Simulation summary

N_O point defect close to the interface of amorphous HfO2 on amorphous InGa3Zn2O8, 2.3 Å into the amorphous InGa3Zn2O8 from interface 1 / HISS (remark: one site in one model; a metastable level in HSE06; the glass itself may hold the carrier; includes a wider rearrangement of the stack; its depth differs with its charge; the same calculation in HSE06 missed its lab check) / ε(+4/+3) − E_VBM, a-InGa3Zn2O8 2.96 eV
amorphous In-Ga-Zn oxide (In:Ga:Zn = 2:1:2), In atom (bonded to 5 O and 1 H; to 5 O without the defect; 2.22 Å from the defect) at interstitial H (charge -1; as H on metal; nearest metals In at 1.8 Å, In at 2.2 Å, Ga at 2.7 Å, Zn at 2.8 Å and Ga at 2.9 Å) / r2SCAN meta-GGA (remark: not checked against measurements; a learned potential made the glass; usually not the lowest form at this charge; without the cell's charged background, about 0.2 eV higher per unit of positive charge; with the core hole its sign may differ) / In 1s binding energy shift without final-state effects, relative to the In average in the defect-free film -0.12 eV / In 1s binding energy shift in the initial-state approximation, relative to the same atom without the defect -0.09 eV
hydroxylated α-cristobalite SiO2(101) (single silanols, 4.9 OH/nm²), reaction Zr-O-H* + TiCl4 → Zr-O-TiCl3* + HCl (next cycle's ligand exchange; following O-H* + ZrCl4 → O-ZrCl3* + HCl and then O-ZrCl3* + H2O → O-ZrCl2(OH)* + HCl and then O-ZrCl2(OH)* + H2O → O-ZrCl(OH)2* + HCl and then O-ZrCl(OH)2* + H2O → O-Zr(OH)3* + HCl; the grafted Zr is bonded to one O and one OH of the surface), 1.63 nm² cell / HSE06-D3(BJ)//r2SCAN+rVV10 (remark: other bonds change too) / calculated thin-slab band gap including surface states at the transition state 4.34 eV / calculated HOMO–LUMO gap of the thin slab after reaction (including surface states, any gaseous by-product removed) 4.63 eV / E_HOMO (slab, vs. vacuum, after reaction, any gas product removed) -8.31 eV / slab LUMO energy relative to vacuum after the reaction step (any gaseous product removed) -3.68 eV
aluminum nitride AlN, P_N defect, charge +1, 1 unpaired electron / r2SCAN + T-matrix (remark: not checked against measurements; the defect's scattering is probably a little low; a charged defect's resonance can depend on the cell's size; leaves out scattering by the defect's spin or reorientation) / minimum resonant phonon-scattering frequency, sharp or broad, from the phase shifts δ(ω) 4.1 THz
H-covered Si(100)-p(2×1) with all dimers doubly occupied (one H per dimer Si), C atom (in C7H9Mn; bonded to 3 H and C) of the adsorbed product of the step Si-H* + Mn(EtCp)2 → Si-Mn(EtCp)* + EtCpH, coverage 0.85 per nm² / r2SCAN on r2SCAN+rVV10 geometries (remark: the product may have lower forms) / ground-state QTAIM charge of C 0.02 e / Q_Bader of C (final state, incl. core-hole charge) -1.12 e / Bader electrons gained by the adsorbate upon core-hole creation (overestimates the charge transfer) 0.14
niobium silicide NbSi2 (space group P6222, #180), Al diffusion by exchange with a vacancy, on Si's site, paired with a vacancy of Si / PBEsol on r2SCAN geometries (remark: not checked against measurements; activation energies built on it missed their lab check) / Em along [001] 0.83 eV / upper bound on the migration barrier for three-dimensional diffusion 0.96 eV / peak energy of the highest impurity–vacancy exchange step, measured from the most strongly bound impurity–vacancy pair 0.75 eV
NbN (space group P-6m2), Rh on N's site, rich limits set by the pure elements or spontaneous vacancies, ignoring other compounds / r2SCAN meta-GGA (remark: not checked against measurements) / solution energy of Rh under Nb-rich conditions, relative to bulk Rh 6.20 eV / solution energy of Rh under N-rich conditions, relative to bulk Rh 8.86 eV
Mg-doped polar orthorhombic HfO2 (Pca2₁) with Mg on 6.25% of cation sites and charge-compensating vacancies on 3.12% of O sites, (111) film at +2% biaxial strain, one quasi-random Hf30Mg2O62 cell, uniform polarization reversal with the polar and spacer layers swapping roles / r2SCAN+rVV10 (remark: another path to the same state is lower) / transition-state volume per cation 35.03 Å³ / calculated E_gap (at the transition state) 4.32 eV
Si impurity at the Σ7 (321)[-111] symmetric tilt grain boundary of face-centered cubic Cu, substituting on the most compressed Cu site, one solute atom per 0.96 nm² / r2SCAN meta-GGA (remark: this method missed its lab check) / E_seg relative to a substitutional site in bulk Cu (negative if bound) -0.39 eV
monoclinic HfO2(001) film with Ti3AlC(001) top and bottom electrodes, added N atom (bonded to 6 Ti at 2.00 to 2.08 Å; 2.1 Å into the electrode from the electrode's outer plane) at N on C's site (2.1 Å into the electrode from the electrode's outer plane) in a stack / r2SCAN meta-GGA (remark: one small model of the interface; the stack's own moments are left out) / ground-state QTAIM charge of N -2.00 e
Al(CH3)F* → Al(CH3)* + F* on the Al-terminated NiAl(100) surface / RPBE//rev-vdW-DF2 (remark: this method puts whole depositions too far uphill) / reaction energy with each species adsorbed separately -0.53 eV
the third transition state in the aqueous cleavage of the Si-Si bond of Si(SiH3)3-SiH3 (a cluster model of silicon) by OH⁻ with N(CH3)4⁺, 3 further explicit waters, etchant at 1 mol/L, its parts already together, associative path; at this point: H transfer / ωB97M-V/SMD//B3LYP-D4 / WBI(Si–Si_leaving) 0.03 / IAO atomic charge at the Si centre 0.50 e / leaving Si atom charge (IAO) -0.09 e
bare GaAs(110) surface with no adsorbates, band of the rock of CH3 bonded to Si (mixed with the antisymmetric Si-C stretch of CH3 bonded to Si; the 3rd highest in wavenumber of 3 such; 3 modes per cell) at the reacting site after the step SiMe3(NMe2) → SiMe3* + NMe2*, 1.4 nm² cell / r2SCAN+rVV10 (remark: the product may have lower forms) / portion of the band attributable to the stated motion 66 %
rutile-phase TiO2(110) without adsorbates, reaction InMe3 → InMe2* + Me* (dissociative adsorption), 1.15 nm² cell / r2SCAN+rVV10 (remark: sensitive to the slab's thickness) / q_Bader of the reacting Ti atom at the TS 2.31 e / q_Bader of the reacting O atom at the TS -1.17 e / q_Bader of the reacting In atom at the TS 1.32 e / q_Bader of the reacting C atom at the TS -0.50 e
(110)-oriented molybdenum with 3.6 × 10¹⁴ chlorine atoms/cm² added to its bare surface, recoil ejection of MoCl from the surface, kick along the outward normal to the group MoCl as a whole with ligands that it shared with its neighbours, which has 10 Mo-Mo and 2 Cl-Mo bonds to the surface and whose Mo lies 1.92 Å below the highest atom, 0.84 nm² cell at 0 K, one trajectory after a recoil of 9.604 eV / r2SCAN molecular dynamics / potential energy gained by the system at time 15.01 fs 1.21 eV / potential energy gained by the system at time 30.72 fs 2.76 eV / potential energy gained by the system at time 48.08 fs 4.09 eV / potential energy gained by the system at time 64.49 fs 5.14 eV / potential energy gained by the system at time 86.3 fs 6.08 eV / potential energy gained by the system at time 113.36 fs 7.16 eV
the gas-phase reaction Ga(Me-amd)3 + H2O → Ga(OH)(Me-amd)2 + HMe-amd, Me-amd: N,N'-dimethylacetamidinato / ωB97M-V//PBE0-D3(BJ) (remark: not checked against measurements; the saddle lies below the separated products; the reactants first form a complex; the barrier from the reactants' complex may be much higher) / GTS − ΣG(separated reactants) at 298 K and 1 bar, one step 7 kJ/mol / GTS − ΣG(separated reactants) at 500 K and 1 bar, one step 44 kJ/mol / GTS − ΣG(separated reactants) at 700 K and 1 bar, one step 80 kJ/mol
2H-MoS2 (space group P63/mmc), C on S's site next to a vacancy of S, 2H polytype, at the measured lattice, charge 0, C3v symmetry, atom: the defect's C, with 3 Mo as neighbours / r2SCAN meta-GGA / on-site IFC along the stiffest principal axis (rest of the lattice fixed) 22.6 eV/Å² / self-force constant along the middle principal axis with the rest of the lattice frozen 22.3 eV/Å² / smallest eigenvalue of the on-site force-constant matrix with all other atoms held fixed 10.1 eV/Å²
H diffusion into the Ru(10-11) surface, the most weakly bound atom of an adsorbed layer of 15.1 H atoms/nm² (10 per cell), with the others left on the surface, from its most stable site on the surface to that up to 2.15 Å deep / RPBE on rescaled rev-vdW-DF2 geometries (remark: not checked against measurements; the saddle leads to a state with another adatom moved) / overall activation energy (no ZPE) 1.22 eV
SnF4(001), reaction Sn* + 4 F* + 4 SiI4(g) → Sn vacancy + SnI4(g) + 4 SiFI3(g) at a top Sn atom (originally bonded to 6 F), 1.65 nm² cell / r2SCAN+rVV10 (remark: this method missed its lab check on which materials etch) / overall reaction energy per removed atom -0.25 eV
vertical heterostructure of one HfSe2 monolayer on one polar α-In2Se3-type In2Te3 monolayer, 2×2 on √3×√3 cells, rotated by 30°, the polar layer strained to fit, as the polar layer's dipole switches from away from HfSe2 to toward it / optB86b-vdW (remark: not checked against measurements; rough, as the gap is nearly or fully closed; sensitive to the choice of valence shells) / change in areal energy density 0.38 meV Å⁻²
hafnium zirconium oxide HfZrO4 (space group Pc, #7), S_O defect, on the O site with 2 Hf + 1 Zr neighbours at a mean 2.11 Å, net spin 1 μB at charge +1 and 0 μB at charge 0 / DD-r2SCAN (remark: one charge is never the lowest (negative U)) / configuration-coordinate difference ΔQ between the q = +1 and q = 0 equilibrium geometries 2.69 amu^½ Å / maximum atomic displacement between charge states +1 and 0 0.25 Å
monoclinic HfO2 (space group P21/c, #14), Ti_Hf–C_O pair, charge +1, spin 1/2, on the O site with 3 Hf at a mean 2.08 Å, about C1 symmetry, nucleus: Hf with 6 O at 2.03 to 2.24 Å and 1 C at 2.68 Å, 2.68 Å from the atom with the most spin / r2SCAN on HSE06 geometries (remark: this charge is never the stable one) / net spin within the atom's Voronoi cell 0.014 electrons
bare tetragonal SrTiO3(001), TiO2-ended, ordered monolayer of the sulfonic acid C12H26O3S (R-SO3H → RSO3* + H*, R = dodecyl, H* on a surface anion), 3.3 molecules per nm², 1 per cell / BEEF-vdW on rev-vdW-DF2 geometries (remark: this kind of calculation missed its lab check; such changes were mostly too negative) / vacuum level shift ΔE_vac on coating, excluding band bending -1.03 eV
the aqueous cleavage of the Si-O bond of Si(OH)3-OGa(OH)2(H2O) (a cluster model of a silicate of Ga) by HF, 3 further explicit waters, etchant at 1 mol/L, associative path / ωB97M-V/SMD//B3LYP-D4 (remark: this method missed its lab check; includes the metal's uptake of water; the metal may hold too few waters; forms with a further bridge, which can be much lower, were left out) / free energy of the product complex with respect to the isolated reactants at 25 °C -11.4 kJ/mol
amorphous Ga2O3, Ga atom (bonded to 4 O at 1.84 to 1.90 Å), defect-free, quenched sample 6 / HSE06 on r2SCAN geometries (remark: such values missed their lab check; a learned potential made the glass) / C_Q (e²qQ/h) of ⁷¹Ga -19.2 MHz
isolated Au adatom on strained Ti(0001) (in-plane εxx = εyy = −3%) / r2SCAN+rVV10 (remark: not checked against measurements; the clean slab's structure differs between functionals) / minimum activation energy for surface diffusion by hopping 0.050 eV
monoanion [Ag(C2H3O2)(OH)]⁻ in water solution, linear, singlet, ligand bound by 1 carboxyl O; ligand, in any protonation state: acetate / ωB97M-V/SMD//B3LYP-D4 with no outer waters / highest occupied MO energy -9.068 eV / LUMO energy (may be a diffuse state) 0.802 eV / solvation energy ΔE_solv in implicit solvent -263.8 kJ/mol / dipole moment about the center of mass 6.36 D
amorphous In-Ga oxide (In:Ga = 1:5), O atom (bonded to 1 In and 2 Ga; 3.87 Å from the defect) at an O vacancy (charge 0; the missing O was bonded to 3 Ga; nearest metals Ga at 1.4 Å, Ga at 1.6 Å, Ga at 2.8 Å, Ga at 3.2 Å and Ga at 3.4 Å) / HSE06 on r2SCAN geometries (remark: such values missed their lab check; a learned potential made the glass; the sign means little, as η is near 1) / C_Q(¹⁷O) 4.28 MHz
one F atom on free-standing monolayer h-BN with a four-atom hole (one N and its three neighbours), at the transition state for passing through / r2SCAN+rVV10 (remark: bonds of the sheet break open) / ω_max of the guest (harmonic, fixed sheet) 842 cm⁻¹ / guest harmonic frequency ω (mode 2 in descending order, sheet held rigid) 481 cm⁻¹
bilayer GaSe-type Ga2SeTe, AbbA BaaB stacking, top layer flipped relative to the bottom one so that Se faces Se, top layer Se-Ga-Ga-Te from the bottom, sites lettered from the bottom, anions in capitals / r2SCAN+rVV10 (remark: not checked against measurements) / calculated E_gap 1.50 eV
reaction AlCl3* → AlCl2* + Cl* on Al-terminated γ-TiAl(110) precovered with 17.5 Al per nm², 1.37 nm² cell / harmonic transition-state theory on r2SCAN+rVV10//rev-vdW-DF2 (remark: the same calculation in rev-vdW-DF2 missed its lab check on clean surfaces' barriers; the slab's lower magnetic state isn't used; may be too fast, as any rise to the separated fragments isn't counted) / decadic logarithm of the forward rate coefficient in s⁻¹ at 200 °C 10.3 / decadic logarithm of the forward rate coefficient in s⁻¹ at 300 °C 10.8 / decadic logarithm of the forward rate coefficient in s⁻¹ at 400 °C 11.1 / log10 of the reaction probability per incident gas molecule at 300 °C 0.0
reaction Al(C2H5)(acac)* → Al(C2H5)* + acac* on Al/Cu-terminated η2-CuAl(001) (axes b < c < a), acac: acetylacetonate / harmonic transition-state theory on RPBE//rev-vdW-DF2 / decadic logarithm of the forward rate coefficient in s⁻¹ at 200 °C 0.8 / decadic logarithm of the forward rate coefficient in s⁻¹ at 300 °C 3.4 / decadic logarithm of the forward rate coefficient in s⁻¹ at 400 °C 5.2 / base-10 logarithm of the per-site reverse rate constant in s⁻¹ at 300 °C and unit coverages 6.1